With r²SCAN, we obtain for Ag2CdAlTe4 (C2) a lattice parameter along the a axis of 9.023 angstrom, a lattice parameter b of 12.56 angstrom, a lattice constant c of 6.382 angstrom, a mass density of 5.623 g/cm3, an average nearest-neighbor distance of 2.692 angstrom and a Cd–neighbour distance averaged over the 4 closest atoms of 2.825 angstrom.

Calculations on a thin (001)-oriented layer of GeNi3Si2 (about 8 Å thick ({101} on the underlying tetragonal axes), with Pt for the outermost Ni) with GGA-PBEsol yield an electron work function of 5.0 eV.

With DFT-LDA, we obtain for vanadium substituting for Ti (next to 3 Al, 12 Mn and 1 Ti) in AlMn8Ti3 (P3m1, trigonal) (1 in 9) (remark: doubtful: it includes the strain energy of another functional's geometry) a substitution energy E_sub of 0.6 eV.

Calculations on the (001) facet of S3SnSr2 (C2/c, monoclinic) (11.9 Å film) with GGA-PBEsol yield an electron affinity (EA) of 1.8 eV.

Calculations on the (110) facet of HC2N3 (Cmc2_1, orthorhombic) (3.9 Å film) with optB86b-vdW yield a calculated energy gap of 2.7 eV.

With r²SCAN, we obtain for the (10-10) facet of AgCl6CoRb2 (P-3m1, trigonal) (11.8 Å film) a specific surface energy of 0.1 J m-2.

With GGA-PBEsol, we obtain for the (001) facet of AgBaTe3V (P2_1/m, monoclinic) (9.5 Å film) an electron work function of 4.7 eV.

Calculations on Cr5V3 (P4/mmm, tetragonal) with MS-B86bl (remark: doubtful: it includes the strain energy of another functional's geometry) yield an E_f of 0.0 eV atom⁻¹.

With GGA-PBEsol, we obtain for Sc4RuZn (P4/mmm) a VRH shear modulus G of 44.70 GPa, a VRH-averaged elastic modulus E of 112.8 GPa, an elastic stiffness coefficient c11 of 158.6 GPa, an elastic stiffness coefficient c12 of 46.02 GPa, an elastic stiffness coefficient c13 of 54.20 GPa and an elastic stiffness coefficient c33 of 97.54 GPa.

With GGA-PBEsol, we obtain for Au substituting for V in tetragonal LaVO4 (I41/amd) (1 in 6) a substitution energy E_sub of 12.1 eV.

Calculations on the (11-20) surface of IrCo2Pt (R-3m) (7.9 Å film) with SOGGA yield a calculated energy gap of 0.0 eV.

With GGA-PBEsol, we obtain for the (001) facet of CoNbSi (P4/nmm, tetragonal) (6.2 Å film) a N(E) within ~0.2 eV of EF of 0.734 states/eV per atom.

Calculations on the (100) facet of BaNi2Si (Pmmn, orthorhombic) (8.0 Å film) with GGA-PBEsol yield an electron work function of 3.0 eV.

With r²SCANh, we obtain for BaP10Si7 (P1, triclinic) a calculated maximum bandgap in the neighbourhood of the Fermi energy of 1.511 eV and a calculated gap between the highest occupied and lowest unoccupied levels of 1.511 eV.

Calculations on BiTe3Y4 (Cmmm, orthorhombic) with HSE yield a calculated energy gap of 0.0 eV.

Calculations on the (010) surface of Ag2GeTe3 (Imm2) (13.1 Å film) with optB88-vdW yield a N(E) within ~0.2 eV of EF of 0.295 states/eV per atom.